[r2SCAN ΔSCF on r2SCAN+rVV10 geometries] clean Al(111), surface Al atom (bonded to 9 Al, and to F of the adsorbate; 0.2 Å above the adsorbate-free surface's top heavy atom; one of 2 alike) beside the adsorbed product of the step WF5* → WF4* + F* (earlier: WF6 dissociates at its bond to F), coverage = 0.91/nm2 (remark: its lab check passed, but had no case like this; not fully relaxed in its magnetic state; may be in another magnetic state; the product may have lower forms): binding energy of the Al 2p3/2 photoemission line (zero at the Fermi level, calibrated using one measured line) = 73.24 eV, Al 2p3/2 CLS relative to the substrate component = 0.59 eV, Al 2p3/2 CLS in the initial-state approximation, relative to the substrate peak = 0.54 eV, final-state (screening) contribution to the Al 2p3/2 binding energy shift from the substrate line = 0.05 eV
[PBEsol ΔSCF on r2SCAN+rVV10 geometries] hydroxylated α-Al2O3(0001) termination with 15.3 μ-OH/nm², Al atom (in C4H10AlO4; bonded to 2 O, and to 3 O of the surface) of the adsorbed product of the step O-AlMe(OiPr)* + O3 → O-Al(OiPr)(OOOMe)* (earlier: AlMe2(OiPr) monomer binds at O-H and loses Me as CH4), coverage = 0.73/nm2 (remark: its lab check passed, but had no case like this; its calibration, in a metal, may not carry over; the product may have lower forms): Al 2p3/2 BE (vs. E_vac of the adsorbate-free surface, one-point calibration to experiment) = 77.64 eV
[r2SCAN ΔSCF on r2SCAN+rVV10 geometries] α-cristobalite SiO2(101) with a surface OCH3 density of 4.9 nm⁻², Al atom (in C2H6Al; bonded to 2 C, and to 2 O of the surface) of reacted AlMe3 (split into C2H6Al (on O) and C2H6 (with CH3 from the slab, with no bond to the surface)), coverage = 0.61/nm2 (remark: its lab check passed, but had no case like this; its calibration, in a metal, may not carry over; other products may be lower): Al 2p3/2 BE (vs. E_vac of the adsorbate-free surface, one-point calibration to experiment) = 77.81 eV